First-principles data

| Compound | Symmetry | System | Theory | Remark | Result | expt. |
|---|---|---|---|---|---|---|
| GeSiC2 | P-6m2 | - | r²SCAN+D3(BJ) | - | V/N 15.0 Å3/atom | - |
| Y₃Au₂In | P4/mmm, #123 | (100)-plane biaxial strain: -1% | r²SCAN+SOC | - | density of states N(E) averaged over approximately E_F ± 0.2 eV 0.555 states/eV per atom; elastic strain energy 1.757 meV per atom; mean in-plane stress σ_∥ (positive = tensile) -1.125 GPa | - |
| ordered Sc₀.₂₅In₀.₂₅Ga₀.₅N | Cm, #8 | - | HSE06 hybrid DFT | - | average distance from Ga to its 6 nearest neighbors 2.174 Å | - |
| AgAlS₂ | P4̄m2, #115 | under 1 GPa | GGA-PBEsol | - | lowest zone-center optical phonon frequency (negative if imaginary) 63.34 1/cm; relative permittivity ε_r (electronic contribution, averaged over directions) 6.155; n_avg (long-wavelength limit, mean over directions) 2.481; signed birefringence (n_ε − n_ω) 0.139 | AgAlS2 (chalcopyrite, I-42d) at ambient pressure: refractive index 2.3 |
| BaPt2In2 | I4/mmm | - | AM05 | - | formation enthalpy -0.62 eV atom⁻¹ | - |
| Mg₂Sc₆NO | Fm3̄m, #225 | - | SevenNet-0 (machine-learned potential) | - | bulk modulus B 98 GPa | - |
| Hf₂CN₄ | P3̄m1, #164 | - | GW (G0W0 from r²SCAN) | - | calculated VBM–CBM gap 3.60 eV | - |
| Hf₂Mo₂CN₃ | P4/mmm, #123 | - | GGA-PBEsol | - | formation enthalpy -0.95 eV atom⁻¹ | - |
| Sr₂AlAsO₆ | Fm3̄m, #225 | uniaxial strain ε = +1% along [111] | HSE06 hybrid DFT | - | calculated VBM–CBM gap 3.20 eV | - |
| Ti₃AuZn₂ | P4mm, #99 | - | WC | - | density of states N(E) averaged over approximately E_F ± 0.2 eV 0.640 states/eV per atom | - |
| Cs₂LiAlCl₆ | Fm3̄m, #225 | - | vdW-DF-cx | - | formation enthalpy -2.29 eV atom⁻¹ | - |
| ordered Hg₀.₇₅Zn₀.₂₅S₀.₅Te₀.₅ | Pmm2, #25 | (001)-plane biaxial strain: -1.2% | PET-OMat-S+D3(BJ) (machine-learned potential) | without LO-TO splitting | highest Γ-point phonon frequency 256 1/cm | - |